First-principles data

Q: What does HSE06 hybrid DFT give for the Ti interstitial in hexagonal indium nitride?
A: The closest titanium–nitrogen distance, charge state +4 is 1.88 Å.